First-principles data

| crystal | symmetry | theory | result | measured |
|---|---|---|---|---|
| monoclinic LiBiC₂O₆ | #11 | r2SCAN | density 4.96 g cm⁻³; energy above the convex hull of competing phases 42 meV/atom; cohesive energy of the solid 5.18 eV atom⁻¹ | - |
| trigonal CuPtLi | #156 | PBE | density 10.65 g cm⁻³; energy above the convex hull of competing phases 154 meV/atom; cohesive energy of the solid 3.81 eV atom⁻¹; electronic density of states at the Fermi level N(EF) 0.31 per eV per atom | - |
| trigonal ZrScPCl₂ | #156 | r2SCAN+rVV10 | density 3.73 g cm⁻³; energy above the convex hull of competing phases 65 meV/atom; cohesive energy of the solid 5.26 eV atom⁻¹; electronic density of states at the Fermi level N(EF) 0.41 per eV per atom | - |
| AlPO4 | C2221 | r2SCAN+rVV10 | density 2.46 g cm⁻³; energy above the convex hull of competing phases 16 meV/atom; cohesive energy of the solid 5.99 eV atom⁻¹ | density = 2.28 g/cm³ (orthorhombic (pseudotetragonal), calculated from X-ray cell) |
| rhombohedral Y₅Sr₂As₅ | #166 | r2SCAN+rVV10 | density 4.78 g cm⁻³; energy above the convex hull of competing phases 246 meV/atom; cohesive energy of the solid 4.69 eV atom⁻¹; electronic density of states at the Fermi level N(EF) 0.44 per eV per atom | - |
| tetragonal AlRb₂CsF₆ | #129 | r2SCAN | density 4.13 g cm⁻³; energy above the convex hull of competing phases 7 meV/atom; cohesive energy of the solid 4.53 eV atom⁻¹ | - |
| HoTiO3 | Pnma | r2SCAN | density 7.63 g cm⁻³; energy above the convex hull of competing phases 21 meV/atom | - |
| monoclinic Ti₂LuO₅Br | #8 | r2SCAN | density 5.85 g cm⁻³; energy above the convex hull of competing phases 40 meV/atom | - |
| La3MgTa5O18 | P321 | PBEsol | density 7.53 g cm⁻³ | - |
| monoclinic KBSe₂ | #15 | r2SCAN+rVV10 | density 3.51 g cm⁻³; energy above the convex hull of competing phases 42 meV/atom; cohesive energy of the solid 3.87 eV atom⁻¹ | - |
| tetragonal Zn₂RbSb₂ | #139 | r2SCAN | density 5.27 g cm⁻³; energy above the convex hull of competing phases -3 meV/atom; cohesive energy of the solid 2.10 eV atom⁻¹; electronic density of states at the Fermi level N(EF) 0.21 per eV per atom | - |
| cubic ThTe | #225 | r2SCAN+rVV10 | density 9.58 g cm⁻³; energy above the convex hull of competing phases 99 meV/atom; cohesive energy of the solid 5.61 eV atom⁻¹; electronic density of states at the Fermi level N(EF) 0.79 per eV per atom | ThTe (CsCl type, Pm-3m): density = 10.63 g/cm³ (X-ray density) |